First-principles data

Formula & Space group & Case & Theory & Remark & Result \\
\hline
NbO4Yb & I41/amd & - & PBEsol & - & electron effective mass 0.99 m_e \\
Al4As4GaSb & Imm2 & (001) plane strained biaxially by +0.75% & r2SCAN & - & volume 24.2 Å³/atom \\
Hf3In3IrPd & P-6 & (11-20) plane strained biaxially by -1% & PET-OMat-S (machine-learned potential) & - & volume 20.1 Å³/atom \\
Zr3GeAs & Cmcm & - & vdW-DF2 & - & theoretical band gap 0.00 eV \\
BeMg3S4 & P-43m & - & HSE06 & - & density 2.149 g/cm³; mean distance to the nearest neighbour 2.264 Å; lattice constant a 5.456 Å; mean distance from the Mg site to its 4 nearest neighbours 2.437 Å \\
Au4Ca5Cd & P4/mmm & - & LDA & - & theoretical band gap 0.00 eV \\
MgRh2Si2Y & P-3m1 & - & MACE-MPA-0 (machine-learned potential) & - & elastic constant C44 52.70 GPa; Poisson's ratio (Hill average) 0.275; longitudinal speed of sound in a polycrystal 5.655 km/s; transverse speed of sound in a polycrystal 3.152 km/s; elastic Debye temperature 405.9 K \\
AlGa2P3 & Cm & under 2 GPa & r2SCAN & - & lattice constant a 14.22 Å; lattice constant b 3.821 Å; lattice constant c 9.135 Å; density 3.607 g/cm³; mean distance to the nearest neighbour 2.343 Å; shortest distance from P to its first shell of neighbours 2.341 Å \\
CoSi2Ti2 & P4/mbm & - & HSE06 & without LO-TO splitting & highest zone-center phonon 495 cm-1 \\
Co3IrNi2 & P2/m & - & optB88-vdW+SOC & - & magnetic moment 1.04 μB/atom \\
FeNb2S6 & Cm & Cm configuration, 56% heteroatomic pairs & HISS & - & magnetic moment 0.11 μB/atom \\
CaCdSr4 & P4/mmm & - & r2SCAN+D3(BJ) & - & formation energy -0.10 eV/atom \\